Compound; Symmetry; Method; Remark; Result
cesium rubidium sodium sulfide (CsRbNa2S2); P4mm, No. 99; r2SCAN+D3(BJ); -; hole mass (harmonic mean over directions) 1.351 m_e
sodium zirconium bromide (Na2ZrBr6); Fm-3m, No. 225; DFT (LDA); doubtful; hole mass (harmonic mean over directions) 1.109 m_e
Sc2O2BrI; P4mm, No. 99; rev-vdW-DF2; -; "hole mass (harmonic mean over directions) 0.579 m_e; shear modulus (Hill average) 23.12 GPa; Young's modulus (Hill average) 58.48 GPa; elastic constant C11 161.1 GPa; elastic constant C12 38.27 GPa; elastic constant C13 11.26 GPa"
AsAt3; R-3; DFT-PBEsol; -; hole mass (harmonic mean over directions) 1.066 m_e
ZnTlAlS4; I-4; DFT-PBEsol; doubtful; hole mass (harmonic mean over directions) 0.381 m_e
Ca2Sb2O7; P-1; DFT-PBEsol; -; "hole mass (harmonic mean over directions) 3.941 m_e; shear modulus (Hill average) 30.65 GPa; Young's modulus (Hill average) 81.70 GPa; Poisson's ratio (Hill average) 0.333; longitudinal speed of sound in a polycrystal 5.249 km/s"
ScIn2AlN4; C2/m; DFT-PBEsol; -; "hole mass (harmonic mean over directions) 0.480 m_e; shear modulus (Hill average) 118.4 GPa; Young's modulus (Hill average) 296.6 GPa; Poisson's ratio (Hill average) 0.253; longitudinal speed of sound in a polycrystal 7.341 km/s"
PbSi4C5; Imm2, No. 44; DFT-r2SCAN; -; hole mass (harmonic mean over directions) 0.636 m_e